A neutral N-on-C antisite in Nb2CN (P-6m2) (32-atom cell, from the pure elements) was studied in r2SCAN, where its formation energy E_f equals -1.47 eV. A neutral missing Mg atom (v_Mg) (next to 3 Ge, 1 Ir, 4 Mg and 3 Pd) in Mg4IrPdGe2 (P-6m2) (32-atom simulation cell, with respect to the elemental phases) was studied in SevenNet-l3i5 (machine-learned potential), where its formation energy E_f equals -0.11 eV. Within MACE-MPA-0 (machine-learned potential), neutral C in an interstitial position (C_i) in Fe3Al4 (C2/m) (supercell size: 42 atoms, chemical potential limit: Al-rich) is found to have a formation energy E_f of 1.44 eV. Within PET-OMat-S (machine-learned potential), a neutral missing Mg atom (v_Mg) in MgY2Ga2 (P4/mbm) (30-atom simulation cell, with respect to the elemental phases) is found to have a formation energy E_f of 1.79 eV. A neutral Cd self-interstitial (Cd_i) in Cd2SnO4 (Pbam) (28-atom simulation cell, with respect to the elemental phases) was studied in r2SCAN, where its formation energy E_f equals 4.44 eV. A neutral As vacancy (site 3 of 3) in In4GaAs3Sb2 (Cm) (30-atom cell, from the pure elements) was studied in r2SCAN+D3(BJ)-ATM (remark: doubtful: it includes the strain energy of another functional's geometry), where its formation energy E_f equals 2.77 eV. A neutral missing Ca atom (v_Ca) in RbCaCl3 (R3c) (40-atom simulation cell, with respect to the elemental phases) was studied in r2SCAN, where its formation energy E_f equals 10.68 eV. Neutral antisite Au on the Ga sublattice (Au_Ga) (5-fold site) in Ba2AuGa3Ge4 (P-4m2) (40-atom simulation cell, with respect to the elemental phases) was studied in r2SCAN, where its formation energy E_f equals -0.51 eV.